formula; symmetry; system; theory; remark; result
gaseous SiH3(vinyl); -; -; PBE0-D3(BJ); -; "Si-H distance (centre to ligand) 1.487 Å; Si-C distance (centre to ligand) 1.859 Å; intrinsic atomic orbital charge on the central Si 0.64 e; Bader charge on the central Si 2.73 e"
B19 WIr; Pmma; r2SCAN structure, axes b < a < c; PBEsol + Boltzmann transport with a constant mean free path; the same calculation in r2SCAN missed its lab check; "ordinary weak-field Hall coefficient at 295 K (negative if electron-like) (field along a) 1.79 ×10⁻¹⁰ m³/C; ordinary weak-field Hall coefficient at 295 K (negative if electron-like) (field along b) 1.88 ×10⁻¹⁰ m³/C; ordinary weak-field Hall coefficient at 295 K (negative if electron-like) (field along c) 0.656 ×10⁻¹⁰ m³/C; ordinary weak-field Hall coefficient at 295 K (negative if electron-like) (averaged over directions) 1.44 ×10⁻¹⁰ m³/C"
gaseous ScCl2I; -; name: dichloroiodoscandium; B2GP-PLYP-D3(BJ)//ωB97X-D3(BJ); "not checked against measurements; probably a little low, as the bonds to iodine come out too short"; "vertical electron affinity 1.64 eV; anion vertical detachment energy 2.13 eV"
aqueous-phase Si–O bond scission in the SiO₂ cluster model SiF₃-OSiH₃ by HF in the presence of HCl; -; 1 M pre-complexed etchant, +3 explicit H2O, associative route; LC-ωPBE-D3(BJ)/SMD//B3LYP-D4; this method missed its lab check; "Gibbs energy of the reactant complex relative to the separated reactants (25 °C) 24.9 kJ/mol; Gibbs energy of the first transition state relative to the separated reactants (Si-F forms and H transfer, 25 °C) 40.2 kJ/mol; Gibbs energy of the first intermediate relative to the separated reactants (adduct, 25 °C) 28.4 kJ/mol; Gibbs energy of the second intermediate relative to the separated reactants (adduct, 25 °C) 37.9 kJ/mol; Gibbs energy of the third intermediate relative to the separated reactants (adduct, 25 °C) 17.2 kJ/mol; Gibbs energy of the fourth transition state relative to the separated reactants (Si-O breaks and H transfer, 25 °C) 44.6 kJ/mol"